{"formula": "CdHgSTe", "sg": "P4/mmm", "case": "on the lattice of GeHgSTe", "xc": "DFT-PBEsol", "remark": "doubtful", "Fermi-surface average of vF [10⁵ m/s]": 7.868}
{"formula": "Ag2Cd", "sg": "I4/mmm", "xc": "PBE+D4", "remark": "doubtful", "Fermi-surface average of vF [10⁵ m/s]": 14.01}
{"formula": "MnCoPdNi", "sg": "Pmmm", "case": "+1% biaxial strain in the (001) plane, other dimensions held", "xc": "DFT-PBEsol", "remark": "doubtful", "Fermi-surface average of vF [10⁵ m/s]": 2.425}
{"formula": "NiSc", "sg": "Pm3̄m", "case": "+3% biaxial strain in the (001) plane", "xc": "DFT-PBEsol", "Fermi-surface average of vF [10⁵ m/s]": 5.774, "elastic strain energy [meV/atom]": 13.68, "half-trace of the in-plane stress tensor (compression negative) [GPa]": 4.832}
{"formula": "SnCdS₂", "sg": "P4/mmm", "xc": "DFT-PBEsol", "remark": "doubtful", "Fermi-surface average of vF [10⁵ m/s]": 6.646}
{"formula": "LiAg2Bi", "sg": "Fm-3m", "case": "on the lattice of LiAg2Sb", "xc": "DFT (LDA)", "Fermi-surface average of vF [10⁵ m/s]": 8.266}
{"formula": "TiGe", "sg": "P63/mmc", "xc": "DFT-r2SCAN", "remark": "doubtful", "Fermi-surface average of vF [10⁵ m/s]": 3.041}
{"formula": "PtAl₃", "sg": "P4/mmm", "xc": "DFT-PBE", "remark": "doubtful", "Fermi-surface average of vF [10⁵ m/s]": 7.810}